DFT results

| Formula | Case | Method | Density of states within about 0.2 eV of the Fermi level [states/eV per atom] | Mean Fermi velocity [10⁵ m/s] | Mean in-plane stress, positive in tension [GPa] |
|---|---|---|---|---|---|
| CsCl-type RhIn | under biaxial strain of -2% in the (001) plane | DFT-r2SCAN | 0.337 | 6.539 | -0.199 |